First-principles data

bare W(110), reaction C2F3O* → CF3* + CO* at a full inhibitor layer of CF3COOH (bound by CF3COOH → C2OF3* + O* + ½ H2; 3.4 per nm²), 1.48 nm² cell by transition-state theory on optB88-vdW//r2SCAN+rVV10 (remark: r2SCAN+rVV10 missed its lab check on layers' densities and losses; faster ways of decomposing weren't searched; the product can fall back, so it assumes a further step that takes 1 s; the products may lie far above their lowest places; with estimated vibrations) -> log10 of net reaction events per site per second at 150 °C, disregarding competing reactions -12.5, log10 of net reaction events per site per second at 250 °C, disregarding competing reactions -10.1, log10 of net reaction events per site per second at 350 °C, disregarding competing reactions -8.5
bare TiN(100), MoO2Cl2 adsorbed on a full inhibitor layer of butanoic acid (bound by nPrCOOH → C4H7O2* + ½ H2; 5.6 per nm²), less one molecule per cell,, 1.78 nm² cell by transition-state theory on r2SCAN+rVV10 (remark: not checked against measurements; it binds more strongly between the inhibitors; the adsorbed precursor is ionized, so this holds only at about one per cell; with estimated vibrations) -> Arrhenius Ea for molecular desorption at 400 °C 0.65 eV, log10(ν_des / s⁻¹) for desorption of the intact molecule at 400 °C 16.4, common logarithm of k_des in s⁻¹ for the molecularly adsorbed species leaving intact at 250 °C 10.2, common logarithm of k_des in s⁻¹ for the molecularly adsorbed species leaving intact at 400 °C 11.6, common logarithm of k_des in s⁻¹ for the molecularly adsorbed species leaving intact at 550 °C 12.5
amorphous HfO2 with 6.7 OH per nm², ZrCl4 adsorbed on a full inhibitor layer of aniline (bound by aniline + OH* → C6H6N* + H2O; 4.2 per nm²), 1.19 nm² cell, gas at 10 Pa by transition-state theory on rev-vdW-DF2//r2SCAN+rVV10 (remark: not checked against measurements; one patch of a glass that a learned potential made; with estimated vibrations) -> log10(θ) at adsorption-desorption equilibrium for the intact molecule, 250 °C, reactions ignored -9.8
amorphous MoO3 with 4.1 OH per nm² (a model of molybdenum's native oxide), reaction Hf(NMe2)4 → Hf(NMe2)3* + NMe2* (Hf(NMe2)4 = tetrakis(dimethylamido)hafnium) at a full inhibitor layer of bis(dimethylamino)dimethylsilane (bound by SiMe2(NMe2)2 + H* → SiC4H12N* + C2H7N; 2.0 per nm²), less one molecule per cell,, 1.46 nm² cell, gas at 10 Pa by transition-state theory on optB88-vdW//r2SCAN+rVV10 (remark: not checked against measurements; from a constrained structure, not a true saddle; in the adsorbed product the ligand only bridges to the surface; its electronic state is in doubt; no saddle was found; one patch of a glass that a learned potential made; the product can fall back, so it assumes a further step that takes 1 s; with estimated vibrations) -> log10 of net reaction events per site per second at 150 °C, disregarding competing reactions -2.5, log10 of net reaction events per site per second at 250 °C, disregarding competing reactions -1.9, log10 of net reaction events per site per second at 350 °C, disregarding competing reactions -1.9
bare TaN(100) (cubic, distorted), MoCl5 adsorbed, 1.54 nm² cell by r2SCAN+rVV10 (remark: includes a rearrangement of the surface; the ideal slab's distortion is peculiar to this cell) -> closest approach of the molecule's Cl to any surface Ta atom 2.41 Å, closest approach of the molecule's Mo to any surface N atom 2.25 Å, maximum relative elongation of the molecule's Mo–Cl bonds on adsorption 12 %, net QTAIM (Bader) charge of the adsorbed species -1.80 e
amorphous WO3 with 4.1 OH per nm² (a model of tungsten's native oxide), carrying the product of Ru(PhEt)(Et-chd) → Ru(PhEt)* + Et-chd, H2 adsorbed, 1.46 nm² cell, gas at 10 Pa by transition-state theory on optB88-vdW//r2SCAN+rVV10 (remark: not checked against measurements; its electronic state is in doubt; one patch of a glass that a learned potential made; the precursor's own reaction is doubtful) -> log10(θ) at adsorption-desorption equilibrium for the intact molecule, 250 °C, reactions ignored -7.5
Si0.5Ge0.5(100)-(2×1), with one H on each dimer atom, reaction MoOCl4 → MoCl4* + O*, 1.22 nm² cell, gas at 10 Pa by transition-state theory on optB88-vdW//r2SCAN+rVV10 (remark: r2SCAN+rVV10 missed its lab check on sticking probabilities; a higher saddle may lie on the way; an electron probably moves on adsorption; one random arrangement of the alloy; other bonds change too; the product can fall back, so it assumes a further step that takes 1 s; with estimated vibrations) -> log10 of net reaction events per site per second at 150 °C, disregarding competing reactions -0.2, log10 of net reaction events per site per second at 250 °C, disregarding competing reactions -0.8, log10 of net reaction events per site per second at 350 °C, disregarding competing reactions -2.6, log10 of net reaction events per site per second at 450 °C, disregarding competing reactions -3.9
bare TiC(100), reaction Ru(tmm)(CO)3 → Ru(tmm)(CO)2* + CO* (Ru(tmm)(CO)3 = tricarbonyl(trimethylenemethane)ruthenium) at a full inhibitor layer of butanethiol (bound by BuSH → C4H9S* + H*; 2.5 per nm²), less one molecule per cell,, 1.21 nm² cell, gas at 10 Pa by transition-state theory on optB88-vdW//r2SCAN+rVV10 (remark: not checked against measurements; the product can fall back, so it assumes a further step that takes 1 s; with estimated vibrations) -> log10 of net reaction events per site per second at 150 °C, disregarding competing reactions -11.7, log10 of net reaction events per site per second at 250 °C, disregarding competing reactions -11.1, log10 of net reaction events per site per second at 350 °C, disregarding competing reactions -11.7
bare Mo(110) surface, reaction MoF6 → MoF5* + F* at a full inhibitor layer of aniline (bound by aniline → C6H6N* + ½ H2; 2.6 per nm²), 1.54 nm² cell by r2SCAN+rVV10 (remark: the inhibitors move aside, over an unknown barrier) -> net Bader charge of the reacting F atom at the TS -0.73 e
bare Cu(111) surface, reaction Ru(PhEt)(Et-chd) → Ru(PhEt)* + Et-chd* (Ru(PhEt)(Et-chd) = (1-ethyl-1,4-cyclohexadiene)(ethylbenzene)ruthenium) at a full inhibitor layer of acetic acid (bound by AcOH → C2H3O2* + ½ H2; 6.7 per nm²), less one molecule per cell,, 1.48 nm² cell, gas at 10 Pa by transition-state theory on r2SCAN+rVV10 (remark: not checked against measurements; a surface atom is drawn up, over an unknown barrier; from a constrained structure, not a true saddle; the final products' energy is unknown; the inhibitors move aside, over an unknown barrier; with estimated vibrations) -> log10 of net reaction events per site per second at 150 °C, disregarding competing reactions -30.1, log10 of net reaction events per site per second at 250 °C, disregarding competing reactions -24.2, log10 of net reaction events per site per second at 350 °C, disregarding competing reactions -20.2
bare Ru(0001) surface, reaction RuO4 → RuO3* + O* at a full inhibitor layer of 1-octanethiol (bound by OctSH → C8H17S* + ½ H2; 5.7 per nm²), less one molecule per cell,, 1.57 nm² cell by rev-vdW-DF2//r2SCAN+rVV10 (remark: not checked against measurements; the reference layer relaxed to a lower form) -> ΔE, separated reactants → adsorbed products -3.93 eV
disordered RuO2 layer on Ru(0001), with 3.8 OH per nm² (a model of ruthenium's native oxide), carrying the product of MoCl5 → MoCl4* + Cl*, H2 adsorbed, 1.57 nm² cell by rev-vdW-DF2//r2SCAN+rVV10 (remark: not checked against measurements; a structure isn't fully relaxed; its electronic state is in doubt; one patch of a glass that a learned potential made; the precursor's own reaction is doubtful) -> adsorption energy for molecular (undissociated) adsorption, negative if favourable -0.05 eV
amorphous SiO2 with 4.1 OH per nm², triisobutylaluminium adsorbed on a full inhibitor layer of (dimethylamino)trimethylsilane (bound by SiMe3(NMe2) + H* → SiC3H9* + C2H7N; 2.8 per nm²), 1.45 nm² cell by transition-state theory on r2SCAN+rVV10 (remark: not checked against measurements; one patch of a glass that a learned potential made; the slab has a lower form; with estimated vibrations) -> common logarithm of k_des in s⁻¹ for the molecularly adsorbed species leaving intact at 150 °C 12.4
wurtzite CoO(0001) with 5.7 bridging OH per nm² (a model of cobalt's native oxide), reaction O-[C6H11]* + Hf(NMe2)4 → O-Hf(NMe2)3* + [C6H11]NMe2* (Hf(NMe2)4 = tetrakis(dimethylamido)hafnium) at a full inhibitor layer of 3-hexyne (bound by hexyne + H* → C6H11*; 2.8 per nm²), 1.40 nm² cell by HSE06-D3(BJ)//r2SCAN+rVV10 (remark: not checked against measurements; from a constrained structure, not a true saddle; other bonds change too) -> transition-state energy relative to the separated reactants 3.52 eV, activation energy from the adsorbed state 4.13 eV
Cl/NH-terminated β-Si3N4(0001) (6.0 Cl nm⁻², 6.0 NH nm⁻²), HfCl4 adsorbed, 1.50 nm² cell, gas at 10 Pa by transition-state theory on HSE06-D3(BJ)//r2SCAN+rVV10 (remark: not checked against measurements) -> log10(θ) at adsorption-desorption equilibrium for the intact molecule, 250 °C, reactions ignored -8.6
amorphous Ta2O5 surface of 4.7 OH/nm² carrying the O-MoOF3* product of the MoOF4 step O-H* + MoOF4 → O-MoOF3* + HF, reaction MoOF3* + H2 → MoHF3(OH)*, 1.27 nm² cell, gas at 10 Pa by transition-state theory on optB88-vdW//r2SCAN+rVV10 (remark: not checked against measurements; one patch of a glass that a learned potential made; the precursor's own reaction is doubtful; the product can fall back, so it assumes a further step that takes 1 s; the slab has a lower form; with estimated vibrations) -> log10 of net reaction events per site per second at 150 °C, disregarding competing reactions -25.0, log10 of net reaction events per site per second at 250 °C, disregarding competing reactions -22.2, log10 of net reaction events per site per second at 350 °C, disregarding competing reactions -20.2, log10 of net reaction events per site per second at 450 °C, disregarding competing reactions -18.8
bare C54-TiSi2(001), H2 adsorbed on a full inhibitor layer of acetylacetone (enol) (bound by Hacac → C5H7O2* + H*; 2.6 per nm²), 1.57 nm² cell by transition-state theory on r2SCAN+rVV10 (remark: this method missed its lab check on layers' densities and losses; the slab has a lower form) -> log10(ν_des / s⁻¹) for desorption of the intact molecule at 250 °C 11.9, common logarithm of k_des in s⁻¹ for the molecularly adsorbed species leaving intact at 150 °C 12.3, common logarithm of k_des in s⁻¹ for the molecularly adsorbed species leaving intact at 250 °C 12.2, common logarithm of k_des in s⁻¹ for the molecularly adsorbed species leaving intact at 350 °C 12.1, common logarithm of k_des in s⁻¹ for the molecularly adsorbed species leaving intact at 450 °C 12.1
amorphous TiO2 with 4.1 OH per nm², carrying the product of O-H* + Ru(chd)(CO)3 → O-Ru(CO)3(chd·H)*, reaction Ru(CO)3(chd·H)* + H2 → RuH(CO)3(chd·H)* + H* (with that H on an atom that held the fragment), 1.46 nm² cell, gas at 10 Pa by transition-state theory on optB88-vdW//r2SCAN+rVV10 (remark: not checked against measurements; one patch of a glass that a learned potential made; the product can fall back, so it assumes a further step that takes 1 s; the saddle may be that of another motion; with estimated vibrations) -> log10 of net reaction events per site per second at 150 °C, disregarding competing reactions -14.7, log10 of net reaction events per site per second at 250 °C, disregarding competing reactions -13.9, log10 of net reaction events per site per second at 350 °C, disregarding competing reactions -13.5, log10 of net reaction events per site per second at 450 °C, disregarding competing reactions -13.1
Si(100)-(2×1), with one H on each dimer atom, reaction Ru(acac)2(CO)2 → Ru(acac)(CO)2* + acac* (opening one of the surface's Si-Si bonds; Ru(acac)2(CO)2 = bis(acetylacetonato)dicarbonylruthenium), 2.36 nm² cell by rev-vdW-DF2//r2SCAN+rVV10 (remark: r2SCAN+rVV10 missed its lab check on barriers; a higher saddle may lie on the way; a lower path may exist; the saddle may be that of another motion) -> activation energy from the adsorbed state 1.60 eV, transition-state energy relative to the separated reactants 1.06 eV, largest on-path barrier, referenced to a local minimum along the path 1.55 eV
hydroxylated m-ZrO2(-111), bridging OH coverage 4.5 nm⁻², reaction Zr(NMe2)4 → Zr(NMe2)3* + NMe2* (Zr(NMe2)4 = tetrakis(dimethylamido)zirconium) at a full inhibitor layer of aniline (bound by aniline + OH* → C6H6N* + H2O; 2.3 per nm²), less one molecule per cell,, 1.33 nm² cell by ωB97M-V//r2SCAN+rVV10 (remark: not checked against measurements; other bonds change too) -> ΔE, separated reactants → adsorbed products -2.74 eV
bare NiSi(010), in the setting Pnma, whose b is the shortest axis, reaction Ru(dmbd)(CO)3 → Ru(dmbd)(CO)2* + CO* (Ru(dmbd)(CO)3 = tricarbonyl(2,3-dimethylbutadiene)ruthenium), 1.13 nm² cell by rev-vdW-DF2//r2SCAN+rVV10 (remark: r2SCAN+rVV10 missed its lab check on barriers; the slab has a lower form) -> transition-state energy relative to the separated reactants -1.37 eV
amorphous Al2O3 with 7.2 OH per nm², reaction O-H* + MoO2(acac)2 → O-MoO2(acac)* + Hacac (MoO2(acac)2 = bis(acetylacetonato)dioxomolybdenum) at a full inhibitor layer of aniline (bound by aniline + OH* → C6H6N* + H2O; 4.5 per nm²), 1.11 nm² cell by HSE06-D3(BJ)//r2SCAN+rVV10 (remark: not checked against measurements; a surface atom is drawn up, over an unknown barrier; crowded by its periodic images; from a constrained structure, not a true saddle; one patch of a glass that a learned potential made; the slab has a lower form) -> activation energy from the adsorbed state 5.61 eV